First-principles data

Cu3Au-type PdCu3 (under uniaxial strain of -1% in the [111] direction) was studied in MS2, where its density of states within about 0.2 eV of the Fermi level equals 0.384 states/eV per atom and its mean Fermi velocity equals 6.772 10⁵ m/s.

AgF2 (silver difluoride) (#71) (+3% biaxial strain parallel to (010)) was studied in vdW-DF-cx, where its density of states within about 0.2 eV of the Fermi level equals 0.930 states/eV per atom, its mean Fermi velocity equals 1.553 10⁵ m/s and its mean in-plane stress, positive in tension equals 2.985 GPa.

Within DFT (PBEsol), RbMnS2 (#119) (remark: not the ground state) is found to have a magnetocrystalline anisotropy per volume (positive for an easy axis) of 0.138 MJ/m³, an orbital moment of the most magnetic element of 0.002 μB, a Poisson's ratio (Hill average) of 0.291, a longitudinal speed of sound in a polycrystal of 4.092 km/s, a transverse speed of sound in a polycrystal of 2.220 km/s and an elastic Debye temperature of 257.6 K.

Cu3Au-type TiPt3 (under uniaxial strain of -2% in the [110] direction) was studied in DFT (r2SCAN) (remark: doubtful), where its density of states within about 0.2 eV of the Fermi level equals 0.388 states/eV per atom and its mean Fermi velocity equals 2.722 10⁵ m/s.

HfZr2Pt2NiAl3 (#8) was studied in hybrid DFT (HSE06) (remark: doubtful: it includes the strain energy of another functional's geometry), where its formation energy equals -1.05 eV/atom.

Within DFT (r2SCAN), Al4SiS4 (#9) is found to have a mean distance from the Al site to its first shell of neighbours of 2.875 Å.

Y2TiN3 (#65) was studied in DFT (PBEsol) (remark: without LO-TO splitting), where its highest zone-center phonon equals 576 cm-1.

Bi2Si3O9 (#176) (+0.75% biaxial strain parallel to (10-10)) was studied in DFT (PBEsol), where its hole mass (harmonic mean over directions) equals 2.090 m_e, its energy relative to the unstrained cell equals 0.411 meV/atom and its mean in-plane stress, positive in tension equals 0.923 GPa.

Within SOGGA, Cd4Zn2S3Te3 (#156) is found to have a shear modulus (Hill average) of 17.64 GPa, a Young's modulus (Hill average) of 47.77 GPa, an elastic constant C11 of 83.77 GPa, an elastic constant C12 of 41.67 GPa, an elastic constant C13 of 37.10 GPa and an elastic constant C33 of 91.30 GPa.

MgTiO3 (magnesium metatitanate) (#87) was studied in DFT (PBEsol), where its hole mass (harmonic mean over directions) equals 3.407 m_e.

Hf3Pd2Al3 (#189) (under uniaxial strain of -1% in the [1-100] direction) was studied in PET-MAD-S 1.6 (machine-learned potential), where its volume equals 18.1 Å³/atom.

Cu2SnP2 (#164) was studied in PET-MAD-S 1.6 (machine-learned potential), where its formation energy equals 0.00 eV/atom.

Within DFT (r2SCAN), NbCo6Ti5 (#65) is found to have a longest distance from Co to its first shell of neighbours of 3.096 Å.

Within SevenNet-0 (machine-learned potential), AgSeO2F (P21/m) is found to have a formation energy of -0.87 eV/atom.

Within DFT (LDA), Fe3Cu2 (#164) is found to have a magnetic moment of 1.61 μB/atom.

Within DFT (r2SCAN), Ba2In7Sn (#115) (under uniaxial strain of -0.5% in the [110] direction) is found to have a volume of 30.6 Å³/atom.